{"formula": "Nb-Ru compound Nb3Ru", "sg": "P4/mmm, No. 123", "case": "Ti(Nb) center (next to 8 Nb), site fraction 1/24", "xc": "r2SCAN", "N(E) within ~0.4 eV of E_F [states/eV per atom]": 0.612}
{"formula": "delta′-niobium(III) nitride", "sg": "P63/mmc, No. 194", "case": "Ba(Nb) center, site fraction 1/24", "xc": "HISS", "N(E) within ~0.4 eV of E_F [states/eV per atom]": 0.158}
{"formula": "HfZr4C5", "sg": "C2/m", "case": "Ti substituting for Zr (site 1 of 2), 1 in 12", "xc": "r2SCAN", "N(E) within ~0.4 eV of E_F [states/eV per atom]": 0.138}
{"formula": "Rh6BSn4", "sg": "P63/mmc", "case": "neutral Sn vacancy (site 1 of 3), 44-atom cell", "xc": "r2SCAN-L", "N(E) within ~0.4 eV of E_F [states/eV per atom]": 0.447}
{"formula": "Ti2PtPdGa2", "sg": "P-6m2", "xc": "HSE06", "N(E) within ~0.4 eV of E_F [states/eV per atom]": 0.478}
{"formula": "lanthanum yttrium lutetium silicide LaY6LuSi8", "sg": "Cm, No. 8", "xc": "mBEEF", "N(E) within ~0.4 eV of E_F [states/eV per atom]": 0.576, "LaY3Si4–Y3LuSi4 mixing energy (Cm endmembers as reference) [meV atom⁻¹]": -2.709}
{"formula": "Pt2CuAl2", "sg": "P4/mbm", "case": "Ir substituting for Pt, 1 in 12", "xc": "LDA", "N(E) within ~0.4 eV of E_F [states/eV per atom]": 0.244}
{"formula": "nickel indium carbide Ni6In2C", "sg": "Fm-3m, No. 225", "case": "neutral v(C) center, 36-atom supercell", "xc": "PBEsol", "N(E) within ~0.4 eV of E_F [states/eV per atom]": 0.503}
{"formula": "Mg-Ga-Al compound MgGa6Al", "sg": "P4/mmm, No. 123", "case": "Sn(Ga) center (next to 8 Ga and 4 Mg), 16.7% Sn doping", "xc": "r2SCAN-L", "N(E) within ~0.4 eV of E_F [states/eV per atom]": 0.390}
{"formula": "Nb2Si2BiSb", "sg": "P4mm, No. 99", "xc": "PBEsol", "N(E) within ~0.4 eV of E_F [states/eV per atom]": 0.263, "NbSiSb–NbSiBi mixing energy (P4/nmm endmembers as reference) [meV atom⁻¹]": 7.498}
{"formula": "Ir-Al compound IrAl3", "sg": "P63/mmc, No. 194", "xc": "MS2", "N(E) within ~0.4 eV of E_F [states/eV per atom]": 0.227}
{"formula": "Ti-Ru-Ga compound Ti2Ru3Ga", "sg": "P4/mmm, No. 123", "case": "neutral v(Ti) center, 24-atom supercell", "xc": "BEEF-vdW", "N(E) within ~0.4 eV of E_F [states/eV per atom]": 0.679}
{"formula": "Y8Ru", "sg": "P-62m", "case": "neutral Y vacancy (11-fold site), 27-atom cell", "xc": "HSE06", "N(E) within ~0.4 eV of E_F [states/eV per atom]": 1.006}
{"formula": "epsilon-Al8Fe5", "case": "Ni(Al) center (11-fold site), site fraction 1/16", "xc": "HSEsol", "N(E) within ~0.4 eV of E_F [states/eV per atom]": 0.264, "degree of spin polarisation around E_F [%]": -17.93, "total spin moment m_s of the cell [μB]": 20.93, "maximum local spin moment [μB]": 2.850}
{"formula": "Th-Pb compound Th5Pb3", "sg": "P63/mcm, No. 193", "xc": "BEEF-vdW", "N(E) within ~0.4 eV of E_F [states/eV per atom]": 1.065}
{"formula": "silver bismuth telluride AgBi3Te4", "sg": "I4/mmm, No. 139", "xc": "BLYP", "N(E) within ~0.4 eV of E_F [states/eV per atom]": 0.503}
{"formula": "Nb-Co compound NbCo2", "sg": "Fd-3m, No. 227", "case": "Au(Nb) center, site fraction 1/8", "xc": "r2SCAN", "remark": "doubtful: the cells may be in different spin or electronic states, so their differences needn't come from the stated change", "N(E) within ~0.4 eV of E_F [states/eV per atom]": 1.049, "total spin moment m_s of the cell [μB]": 28.45}
{"formula": "Ru2Mo5MnC4N4", "sg": "P-3m1, No. 164", "case": "two widely spaced dopants", "xc": "BLYP", "N(E) within ~0.4 eV of E_F [states/eV per atom]": 0.593}
{"formula": "PtLa6Se3S2", "sg": "P-1, No. 2", "case": "neutral Pt(S) center, 36-atom supercell", "xc": "HISS", "N(E) within ~0.4 eV of E_F [states/eV per atom]": 0.486}
{"formula": "gamma-Nb4N3", "case": "Re(Nb) center (5-fold site), site fraction 1/20", "xc": "PBEsol", "N(E) within ~0.4 eV of E_F [states/eV per atom]": 0.388}
{"formula": "zirconium aluminum germanide Zr4AlGe7", "sg": "C2, No. 5", "case": "neutral v(Al) center, 48-atom supercell", "xc": "HSE12s", "N(E) within ~0.4 eV of E_F [states/eV per atom]": 0.246}
{"formula": "hafnium tantalum selenide Hf4TaSe10", "sg": "P-3m1, No. 164", "case": "Bi(Hf) center (site 1 of 2), 25% Bi doping", "xc": "r2SCAN-L", "N(E) within ~0.4 eV of E_F [states/eV per atom]": 0.301}
{"formula": "zirconium gallium antimonide Zr5Ga2Sb", "sg": "Fmmm, No. 69", "case": "Sn(Sb) center, site fraction 1/4", "xc": "HSE06", "N(E) within ~0.4 eV of E_F [states/eV per atom]": 0.835}
{"formula": "Ca-Zr-Pd compound CaZr2Pd9", "sg": "P4/mmm, No. 123", "case": "Mo(Zr) center, site fraction 1/4", "xc": "EV93", "N(E) within ~0.4 eV of E_F [states/eV per atom]": 0.352}